r²SCAN with HSE06 band edges predicts that Li replacing Ca (Li_Ca) in beta-Ca3Al2N4 (site 4e at 0 0.1 0.25, in the growth that favours it most) has a formation energy for EF in the middle of the band gap of 0.43 eV.

r2SCAN predicts that the (010) surface plane of CuAlTeS (Cc, no. 9) (outermost layer Al, subsurface TeS, from the bulk band edges) has a conduction band minimum below the vacuum level of 3.3 eV.

r2SCAN predicts that the (101) surface plane of rutile VO2 (outermost layer O, subsurface V) has a V magnetic moment (topmost sites, within atomic spheres) of 0.39 Bohr magnetons.

HSE06 gives the (100) surface plane of Cs2KFeF6 (cesium potassium iron fluoride) (Fm-3m, no. 225) (outermost layer KFeF4, subsurface F, from the bulk band edges) a conduction band minimum below the vacuum level of 2.6 eV.

DD-RSH-CAM predicts that F replacing Se (F_Se) in ordered Bi2Se1.5S1.5 (Pmc2_1, no. 26) (site 2a at 0 0.05 0.71) has a (+/0) CTL above the VBM of 1.61 eV and a (+/0) CTL below the CBM of 0.00 eV.

r²SCAN+rVV10 with HSE06 band edges gives Se on the Sb site (Se_Sb) in ordered Sb2Se1.5S1.5 (Pmc2_1, no. 26) (site 2b at 0.5 0.21 0.62, in the growth that favours it most) a formation energy for EF in the middle of the band gap of 0.87 eV.

r²SCAN with HSE06 band edges predicts that O vacancy in K3Cd2SbO6 (C2/m) (site 4i at 0.27 0 0.69, in the growth that favours it most) (remark: further charges may be stable) has an E_form at the VBM (q = +2) of -2.56 eV, an E_form at the VBM (q = +1) of -0.65 eV and an E_form at the VBM (q = 0) of 1.57 eV.

r2SCAN gives the (100) surface of Ta3Cr3C (Fd-3m) (ending in Cr2C2 over 2 Cr) a WF of 4.5 eV.

r2SCAN gives the (100) surface of Ca2PdAuAl4 (Amm2) (ending in CaAu over Al and, on the other side, ending in Al over Al and CaPd) an averaged surface energy E_surf of 1.34 J/m2 and a mean surface stress (fxx + fyy)/2 (tension positive) of 0.4 N/m.

r2SCAN gives the (100) surface of CoNi3Si8 (Pm-3m) (ending in 2 Ni over 4 Si) a WF of 4.2 eV.

r2SCAN gives the (001) surface plane of Mg2WO5 (magnesium tungsten oxide) (Cmcm, no. 63) (outermost layer Mg, subsurface O) a tensile surface stress τ averaged over in-plane directions of -0.8 N/m.

HSE06 predicts that C on N's site next to Si on N's site in β-Si3N4 (P63/m) has a binding energy for C_N′ + Si_N• → (C_N-Si_N)× (positive if bound) of 2.42 eV and a binding energy for C_N′ + Si_N′ → (C_N-Si_N)′′ (positive if bound) of -0.23 eV.

r²SCAN+U predicts that the (10-2) surface of NdNiB5O10 (P21/c) (ending in O over Nd) (remark: 4f levels left out) has an offset of occupied surface levels above the VB edge of 0.10 eV, a surface LUMO depth below the bulk conduction band minimum of 0.17 eV and a tensile surface stress τ averaged over in-plane directions of 0.6 N/m.

r2SCAN predicts that the (103) surface plane of NdFe2Si2 (neodymium iron silicide) (I4/mmm, no. 139) (outermost layer Fe, subsurface Si) has a tensile surface stress τ averaged over in-plane directions of 0.5 N/m.

HSE06 gives an O self-interstitial (O_i) in DyNbO4 (dysprosium niobium oxide) (I4_1/a, no. 88) (remark: 4f levels left out) a (2+/0) CTL above the VBM of 0.90 eV, a (2+/0) CTL below the CBM of 4.56 eV, a (0/2-) CTL above the VBM of 2.63 eV and a (0/2-) CTL below the CBM of 2.83 eV.

r2SCAN gives the (101) surface plane of intermetallic CePdGa3 (Cmcm, no. 63) (outermost layer Ga, subsurface CePdGa) an out-of-plane displacement of outer gallium atoms (positive away from the slab centre) of 0.09 Å.

r2SCAN gives the (110) surface plane of BaZrGeO5 (C2/c, no. 15) (outermost layer O, subsurface Ba) an out-of-plane displacement of outer oxygen atoms (positive away from the slab centre) of -0.36 Å.

r²SCAN with HSE06 band edges predicts that a Si self-interstitial (Si_i) in Mg2SiO4 (P-3m1, no. 164) (remark: further charges may be stable) has a (+/0) CTL above the VBM of 5.18 eV and a (+/0) CTL below the CBM of 1.48 eV.

r2SCAN predicts that the (110) surface plane of Hf2Si (hafnium silicide) (I4/mcm, no. 140) (outermost layer 2 Hf, subsurface Hf) has a WF of 3.5 eV.

r²SCAN+rVV10 predicts that the (001) surface plane of BaLaAuTe3 (barium lanthanum gold telluride) (Cmcm, no. 63) (outermost layer half a layer of BaAuTe, subsurface Te) has an E_surf of 0.6 J/m2.

r2SCAN gives the (101) surface plane of RbAuO (rubidium gold oxide) (I4/mmm, no. 139) (outermost layer half a layer of Rb, subsurface O) an out-of-plane displacement of outer rubidium atoms (positive away from the slab centre) of -0.15 Å.

r²SCAN+rVV10 with HSE06 band edges predicts that Ni replacing Ga (Ni_Ga) in ordered AgGa0.5Al0.5Se2 (I-4, no. 82) (in the growth that favours it most) has an E_form at the VBM (q = +3) of 1.42 eV, an E_form at the VBM (q = +2) of 1.62 eV, an E_form at the VBM (q = +1) of 1.10 eV, an E_form at the VBM (q = 0) of 0.87 eV, an E_form at the VBM (q = -1) of 1.70 eV and an E_form at the VBM (q = -2) of 3.99 eV.

r²SCAN+rVV10 gives a neutral vacant F site (Va_F) in GeTaF7 (P2_1, no. 4) (site 2a at 0.38 0.98 0.4, F-rich) an E_form of 5.2 eV.

r2SCAN gives a random solid solution of ZrHfSi (I4/mcm, no. 140) an alloy mixing energy E_mix of 3.2 meV per atom, a ΔH_mix/[x(1 − x)] of 0.019 eV per shared site, a theoretical density of 8.69 g/cm^3 and a unit-cell volume increase over the Vegard value of 0.0 %.